Computed values

## InGaZnO₄ (P2/m), S_{O}, cation-ordered structure, O site coordinated by 2 Ga + 2 Zn, average distance 2.03 Å, total magnetic moment 0 μB for q = +2 and 1 μB for q = +1, metastable configuration for q = +2
DD-r²SCAN results
remark: one charge is never the lowest (negative U); a lower electronic state was found; one vibration describes it poorly; such barriers missed their lab check, and real ones can be far lower
classical capture barrier from the configuration-coordinate curves (hole capture at charge +1): 0.20 eV

## α-quartz SiO2 (P3221), C on O's site next to N on O's site, charge 0, spin 1/2, about C1 symmetry, nucleus: O with 2 Si at 1.61 to 1.62 Å, 2.75 Å from the atom with the most spin
r²SCAN on HSE06 geometries results
remark: in a test radical the isotropic part was over 25% off the all-electron value
isotropic ¹⁷O hyperfine coupling a: -5.85 MHz
axial ¹⁷O hyperfine coupling b (A∥ = a + 2b): -3.83 MHz

## silicon vacancy defect on the (001)-oriented surface of MnP-type RhSi terminated by Si atoms, bulk-terminated, minimum-surface-energy termination
r²SCAN + transition-state theory with r²SCAN vibrations results
remark: this method missed its lab check on pure metals' adatoms; this ideal face wouldn't be stable in equilibrium
log10 of the defect's own diffusion coefficient in cm²/s at 300 °C (along [010]): -10.8

## pre-reaction complex of the gas-phase insertion AlH(CH₃)₂ + SiCl₂ → AlH(SiCl₂CH₃)(CH₃), multiplicity = 1
ωB97X-D3(BJ) results
entropy at 298 K and 1 bar relative to the separated reactants: -168.7 J/(mol K)
Al-Cl distance (additional bond between the two reactants): 2.27 Å
Al-Cl Mayer bond order (additional bond between the two reactants): 0.65
H-Si distance (additional bond between the two reactants): 1.65 Å
H-Si Mayer bond order (additional bond between the two reactants): 0.58
total Hirshfeld charge on the first reactant's atoms: 0.04 e